Calculated properties

r2SCAN on HSE06 geometries gives the complex formed by zirconium substituting for hafnium and interstitial oxygen in HfO2 [Pca21, #29] (charge +1, spin 1/2, about C1 symmetry, nucleus: O with 3 Hf at 2.06 to 2.15 Å, 2.54 Å from the atom with the most spin) (remark: this charge is never the stable one; the electron may be partly the host's own; in a test radical the isotropic part was over 25% off the all-electron value) a ¹⁷O isotropic hyperfine coupling constant of -10.7 MHz and an anisotropic ¹⁷O hyperfine coupling constant b (A∥ = a + 2b) of -7.95 MHz.
HSE06 hybrid DFT predicts that Al on Hf's site next to F on O's site in HfZrO4 [Pc] (polar orthorhombic phase, Hf and Zr in alternate (001) planes, charge +1, spin 1/2, on the O site with 2 Hf and 1 Zr at a mean 2.11 Å, about C1 symmetry, nucleus: O with 1 Al at 1.96 Å, 1 Zr at 2.43 Å and 1 Hf at 2.46 Å, with the most spin) (remark: a lower, rearranged state exists) has a ¹⁷O isotropic hyperfine coupling constant of -53.9 MHz, an anisotropic ¹⁷O hyperfine coupling constant b (A∥ = a + 2b) of -130 MHz, an oxygen-17 quadrupole coupling constant (QCC) of -14.3 MHz, an EFG asymmetry (Vxx − Vyy)/Vzz of 0.29, a local spin population from Voronoi analysis of 0.883 electrons and a s-projected spin magnetization within the atom's PAW sphere of 0.013 electrons.
DD-PBE0 on HSE06 geometries predicts that Pt on Al's site in α-Al2O3 [R-3c] (charge +2, spin 1/2, about C1 symmetry, nucleus: O with 3 Al at 1.87 to 2.02 Å and 1 Pt at 1.96 Å, 1.96 Å from the atom with the most spin, mean of 2 alike) has a ¹⁷O isotropic hyperfine coupling constant of -3.93 MHz, an anisotropic ¹⁷O hyperfine coupling constant b (A∥ = a + 2b) of -6.18 MHz, an oxygen-17 quadrupole coupling constant (QCC) of -7.31 MHz and a local spin population from Voronoi analysis of 0.029 electrons.
HSE06 hybrid DFT gives the complex formed by boron substituting for silicon and sodium in an interstitial position in quartz (SiO2) [P3221, #154] (charge +1, spin 1/2, about C1 symmetry, nucleus: O with 2 Si at 1.60 to 1.62 Å, 2.5 Å from the atom with the most spin) (remark: not fully relaxed) a ¹⁷O isotropic hyperfine coupling constant of -17.0 MHz, an anisotropic ¹⁷O hyperfine coupling constant b (A∥ = a + 2b) of -11.1 MHz, an oxygen-17 quadrupole coupling constant (QCC) of -4.90 MHz, an EFG asymmetry (Vxx − Vyy)/Vzz of 0.16, a local spin population from Voronoi analysis of 0.059 electrons and a s-projected spin magnetization within the atom's PAW sphere of 0.003 electrons.
HSE06 hybrid DFT predicts that palladium substituting for zirconium in monoclinic ZrO2 (charge -3, spin 1/2, about C1 symmetry, nucleus: O with 2 Zr at 1.95 to 2.06 Å and 1 Pd at 2.09 Å, 2.09 Å from the atom with the most spin) has a ¹⁷O isotropic hyperfine coupling constant of -46.0 MHz, an anisotropic ¹⁷O hyperfine coupling constant b (A∥ = a + 2b) of -6.03 MHz, an oxygen-17 quadrupole coupling constant (QCC) of -1.68 MHz, an EFG asymmetry (Vxx − Vyy)/Vzz of 0.31, a local spin population from Voronoi analysis of 0.039 electrons and a s-projected spin magnetization within the atom's PAW sphere of 0.005 electrons.